When zircon VDyO4 is calculated with PBEsol, the heat of formation is -3.10 eV per atom.
We ran PBE on LuSi in I41/amd and found that its heat of formation is -0.75 eV per atom.
As measured, CsBO2 (R-3c) has a formation enthalpy of -972 kJ/mol (298 K). When CsBO2 in Cmc21, No. 36 is calculated with r2SCAN+rVV10, the heat of formation is -2.43 eV per atom.
When TlAsO3 in R-3, No. 148 is calculated with vdW-DF3-opt2, the heat of formation is -1.24 eV per atom.
We ran r2SCAN+rVV10 on PaRbO3 in Fd-3m, No. 227 and found that its heat of formation is -3.33 eV per atom.
We ran optB86b-vdW on CuPt-ordered Ga2AsP and found that its heat of formation is -0.36 eV per atom.
When Au4Mg in I4/m, No. 87 is calculated with r2SCAN, the heat of formation is -0.33 eV per atom.
When CaPF7 in P-1, No. 2 is calculated with r2SCAN, the heat of formation is -3.30 eV per atom.
When ThNCl in P4/nmm is calculated with HSE06, the heat of formation is -2.28 eV per atom.
When MgBi2S4 in Cm, No. 8 is calculated with r2SCAN+rVV10, the heat of formation is -0.74 eV per atom.
We ran LDA on SnAlBa3F5 in R-3m, No. 166 and found that its heat of formation is -3.14 eV per atom.
When Ni2TlSe2 in I4/mmm, No. 139 is calculated with PBE, the heat of formation is -0.26 eV per atom.
When TlBi(PO4)2 in Pm is calculated with r2SCAN+rVV10, the heat of formation is -1.95 eV per atom.
When La2AsTe in P4/mmm is calculated with PBE, the heat of formation is -1.57 eV per atom.
We ran r2SCAN on Rh4BaGe3 in P4/mmm, No. 123 and found that its heat of formation is -0.67 eV per atom.
When Hf5Ga2N6 in P-3m1, No. 164 is calculated with r2SCAN, the heat of formation is -1.50 eV per atom.
We ran r2SCAN on La6O8(O2) in Cm and found that its heat of formation is -3.41 eV per atom.
When ilmenite BiNaO3 in R-3, No. 148 is calculated with r2SCAN, the heat of formation is -1.28 eV per atom.
When V2Ta2BaO11 in R-3m, No. 166 is calculated with r2SCAN, the heat of formation is -2.99 eV per atom.
When Ge6XeO12 in I-43m, No. 217 is calculated with r2SCAN, the heat of formation is -1.64 eV per atom.
When BaCu in P6/mmm is calculated with r2SCAN, the heat of formation is -0.02 eV per atom.
We ran r2SCAN+rVV10 on MoNbO5Cl in P21, No. 4 and found that its heat of formation is -2.31 eV per atom.
In experiments on ZnSO4·H2O (C2/c), the formation enthalpy is -1304.5 kJ/mol for ZnSO4(H2O), or -1.5022 eV/atom (298 K). We ran r2SCAN+rVV10 on ZnSO4·H2O in C2/c and found that its heat of formation is -1.47 eV per atom.
When YRh2Si2 in I4/mmm is calculated with PBEsol, the heat of formation is -1.18 eV per atom.